r2SCAN run on Ru7Ag [Fmm2] (remark: doubtful: it includes the strain energy of another functional's geometry) finished: formation energy per atom = 0.29 eV per atom
PBEsol run on HfTaAl [P6_3/mmc] finished: atomic volume = 17.9 Å³ per atom